Simulation summary

At the r²SCAN level, the (20-1) surface of Ti8S3 in C2/m (ending in S over Ti (out of TiS) and S and, on the other side, ending in S (out of TiS) over TiS) shows a mean surface energy γ of 1.54 J/m^2 and a mean direction-averaged surface stress (tensile positive) of 1.2 N/m.
According to r²SCAN, the (001) surface of Cu3In2GaSe6 in C2, No. 5 (top layer Se, then CuIn and, on the other side, top layer CuInSe, then Se) has a mean surface energy γ of 0.41 J/m^2 and a mean direction-averaged surface stress (tensile positive) of 0.4 N/m.
According to r²SCAN, the (110) surface of Y2C3 in I-43d, No. 220 (top layer half a layer of C, then C) has a mean surface energy γ of 1.11 J/m^2 and a mean direction-averaged surface stress (tensile positive) of -0.6 N/m.
At the r²SCAN level, the (10-11) surface of La3Pt4 in R-3, No. 148 (top layer La, then Pt and Pt and, on the other side, top layer La, then Pt) shows a mean surface energy γ of 1.17 J/m^2 and a mean direction-averaged surface stress (tensile positive) of 1.1 N/m.
According to r²SCAN, the (001) surface of Ho2Au2Sn in P4_2/mnm, No. 136 (top layer half a layer of Au, then Sn and, on the other side, top layer half a layer of Au, then 2 Ho) has a mean surface energy γ of 1.35 J/m^2 and a mean direction-averaged surface stress (tensile positive) of 0.8 N/m.
According to r²SCAN, the (010) surface of Ga7BN8 in Cm, No. 8 (top layer Ga3BN4, then N and, on the other side, top layer N, then Ga4N2) has a mean surface energy γ of 1.64 J/m^2, an offset of the empty surface band minimum below the bulk CBM of 0.17 eV and a mean direction-averaged surface stress (tensile positive) of -0.6 N/m.
At the r²SCAN level, the (001) surface of Ca4Fe9O17 in C2, No. 5 (top layer O, then Fe3O and, on the other side, top layer 3 O, then Fe) shows a mean surface energy γ of 1.20 J/m^2 and a mean direction-averaged surface stress (tensile positive) of 2.3 N/m.
According to r²SCAN, the (010) surface of MnFe3B4 in Pmm2, No. 25 (top layer MnFeB2, then Fe2B2 and, on the other side, top layer Fe2B2, then MnFeB2) has a mean surface energy γ of 3.20 J/m^2 and a mean direction-averaged surface stress (tensile positive) of 1.4 N/m.
According to r²SCAN, the (001) surface of antiferrodistortive SrTiO3 (top layer TiO2, then SrO and, on the other side, top layer SrO, then TiO2) has a mean surface energy γ of 1.25 J/m^2, an occupied surface-state energy referenced to the valence band top of 1.11 eV, an offset of the empty surface band minimum below the bulk CBM of 0.19 eV and a mean direction-averaged surface stress (tensile positive) of 1.8 N/m.
At the r²SCAN level, the (111) surface of Hf6Rh7Al16 in Fm-3m, No. 225 (top layer 3 Al, then Rh4Al2 and, on the other side, top layer 3 Hf, then 3 Al) shows a mean surface energy γ of 1.92 J/m^2 and a mean direction-averaged surface stress (tensile positive) of 1.2 N/m.
According to r²SCAN, the (101) surface of WBe12 in I4/mmm, No. 139 (top layer Be, then 4 Be and, on the other side, top layer Be, then WBe4) has a mean surface energy γ of 2.36 J/m^2 and a mean direction-averaged surface stress (tensile positive) of 1.9 N/m.
According to r²SCAN, the (102) surface of Cu4ZnFeGe2S8 in Amm2, No. 38 (top layer ZnGeS2, then Cu2S2 and, on the other side, top layer Cu2S2, then FeGeS2) has a mean surface energy γ of 0.59 J/m^2, an offset of the empty surface band minimum below the bulk CBM of 0.40 eV and a mean direction-averaged surface stress (tensile positive) of 0.0 N/m.
At the r²SCAN level, the (10-11) surface of Hf2AlN in R-3m, No. 166 (top layer Al, then Hf and, on the other side, top layer Hf, then N) shows a mean surface energy γ of 2.00 J/m^2 and a mean direction-averaged surface stress (tensile positive) of 1.3 N/m.
According to r²SCAN, the (01-12) surface of CaBi2PdO6 in R3, No. 146 (top layer 2 O, then Ca and, on the other side, top layer O, then O and 2 Bi) has a mean surface energy γ of 0.58 J/m^2, an offset of the empty surface band minimum below the bulk CBM of 0.98 eV and a mean direction-averaged surface stress (tensile positive) of 0.9 N/m.
At the r²SCAN level, the (11-21) surface of DyPdIn in P-62m, No. 189 (top layer 2 Pd, then 2 Dy and, on the other side, top layer PdIn, then Dy) shows a mean surface energy γ of 1.15 J/m^2 and a mean direction-averaged surface stress (tensile positive) of 1.1 N/m.
At the r²SCAN level, the (011) surface of Sc7Ge2Te2 in Imm2 (ending in Sc over Sc and Te) shows a mean surface energy γ of 0.88 J/m^2 and a mean direction-averaged surface stress (tensile positive) of 0.8 N/m.
At the r²SCAN level, the (001) surface of Ba5Bi2O10 in Cc (ending in half a plane of O over Ba and 2 O and, on the other side, ending in half a plane of O over Ba and O) shows a mean surface energy γ of 0.56 J/m^2 and a mean direction-averaged surface stress (tensile positive) of 0.6 N/m.
According to r²SCAN, the (01-12) surface of Ba3Rh2RuO9 in R3m, No. 160 (top layer 2 O, then BaO and, on the other side, top layer BaO, then Rh) has a mean surface energy γ of 1.12 J/m^2 and a mean direction-averaged surface stress (tensile positive) of 0.2 N/m.
At the r²SCAN+rVV10 level, the (0001) surface of 3R-MoSe2 (top layer Se, then Mo) shows a mean surface energy γ of 0.19 J/m^2, a cleavage energy of 23.7 meV/Å² and a mean direction-averaged surface stress (tensile positive) of 0.1 N/m.
At the r²SCAN level, the (112) surface of La2CuAl7 in P4mm (ending in half a plane of Al over CuAl and, on the other side, ending in half a plane of Al over Al and La2Al4) shows a mean surface energy γ of 1.11 J/m^2 and a mean direction-averaged surface stress (tensile positive) of 1.2 N/m.
At the r²SCAN+rVV10 level, the (011) surface of Cu2GeTe3 in Imm2, No. 44 (top layer Te, then Ge and, on the other side, top layer Cu, then Te) shows a mean surface energy γ of 0.54 J/m^2 and a mean direction-averaged surface stress (tensile positive) of 0.4 N/m.
According to r²SCAN, the (001) surface of SrCaGe2 in Pmc21 (ending in Sr over Ge and, on the other side, ending in Ca over Ge) has a mean surface energy γ of 0.96 J/m^2 and a mean direction-averaged surface stress (tensile positive) of 0.8 N/m.
At the r²SCAN level, the (10-1) surface of Ca2LaRuO6 in Pc (ending in O over O, O and Ca and, on the other side, ending in O over O, O and CaLaRu) shows a mean surface energy γ of 1.26 J/m^2 and a mean direction-averaged surface stress (tensile positive) of 0.7 N/m.
According to r²SCAN, the (100) surface of L12 MgAg3 (top layer 2 Ag, then MgAg and, on the other side, top layer MgAg, then 2 Ag) has a mean surface energy γ of 1.00 J/m^2 and a mean direction-averaged surface stress (tensile positive) of 1.1 N/m.